Computed values

InGaZnO₄ with an amorphous structure, Zn atom (bonded to 4 O; to 5 O without the defect; 2.45 Å from the defect) at an O vacancy (charge +2; the missing O was bonded to 3 In and 1 Zn; nearest metals In at 2.2 Å, In at 2.4 Å, Zn at 2.5 Å, In at 2.5 Å and Zn at 3.1 Å) by HSE06 on r²SCAN geometries (remark: such values missed their lab check; a learned potential made the glass) => QCC C_Q for Zn-67 22.0 MHz